First-principles data

TiS (P63/mmc), -2.4% biaxial strain in the (10-10) plane, other dimensions held / HSE / average Fermi velocity: 3.523 10⁵ m/s / E(ε) − E(0): 20.44 meV atom⁻¹ / mean in-plane stress (negative in compression): -10.24 GPa
Mg2Cd4Se5Te (P3m1) / HISS / calculated band gap: 1.5 eV
MgScPtAu (F-43m), on the lattice of MgScPtCu / GGA-PBEsol / calculated band gap: 0.0 eV
In2PSb (I-42d) / PET-MAD-S 1.6 (machine-learned potential) / V/N: 30 Å3/atom
Br3Rh (C2/m), at 2 gigapascals / HSE06+D3 (remark: without LO-TO splitting) / top zone-centre optical mode: 277 cm^-1
Ir2Te4Zn (Fd-3m) / GGA-PBEsol (remark: doubtful: two programs disagree under PBEsol) / orientationally averaged effective hole mass (harmonic average): 1.707 m0
SnTiW2 (Ama2) / revTPSS (remark: doubtful: it includes the strain energy of another functional's geometry) / enthalpy of formation: 0.0 eV per atom
Ge3Si2Sn (Cm), under biaxial strain of +2% in the (001) plane, other dimensions fixed / r²SCAN / mean distance to the closest neighbouring atom: 2.460 Å / minimum distance from Sn to its nearest neighbors: 2.621 Å / distance from Sn to its farthest first-shell neighbor: 2.688 Å
Al3AsGaN3 (P3m1), lattice parameters set to GaAl3N3Sb values / rVV10 / N(E) within ~0.2 eV of EF: 0.174 states/eV per atom
ZrTiRuN3 (P312) / HISS / N(E) within ~0.4 eV of EF: 0.202 states/eV per atom
Cl5K2OW (I4mm) / MACE-MPA-0 (machine-learned potential) / lowest zone-center optical phonon frequency (negative if imaginary): -26.24 cm^-1
Ti6HfAl (P-6m2) / WC / N(E) within ~0.2 eV of EF: 0.904 states/eV per atom